First-principles data

* Ti6Ga2O (P-3m1): N12 (remark: doubtful: the cell is unstable against strain in DFT) second-order elastic constant C11 35.33 GPa, second-order elastic constant C12 305.1 GPa, second-order elastic constant C13 77.79 GPa, second-order elastic constant C33 273.3 GPa, second-order elastic constant C44 38.17 GPa
* Ti4NbMo3C4 (R3m): PBEsol (remark: doubtful: the cell is unstable against strain in DFT) second-order elastic constant C11 260.6 GPa, second-order elastic constant C12 189.1 GPa, second-order elastic constant C13 165.5 GPa, second-order elastic constant C33 281.7 GPa, second-order elastic constant C44 -3.77 GPa